Computed values

Task: estimate the r2SCAN molecular dynamics result for the recoil ejection of Hf from the surface of rearranged form of bare monoclinic HfO2(001), then modified (added HCl: 0.9 per nm²) (kick along the outward normal to the Hf atom, which has 5 Hf-O and 1 Hf-Cl bonds to the surface and lies 1.97 Å below the highest atom, 1.06 nm² cell at 0 K, one trajectory after a recoil of 17.58 eV, the departing fragment being the kicked atoms with any ligands that hung on them, less any that have broken away) (remark: may be off, as the trajectory didn't conserve energy well).
Answer: Δz(t = 112.3 fs) of the outgoing fragment 3.51 Å, Δz(t = 145.3 fs) of the outgoing fragment 4.01 Å, Δz(t = 182.8 fs) of the outgoing fragment 4.50 Å and Δz(t = 224.8 fs) of the outgoing fragment 5.01 Å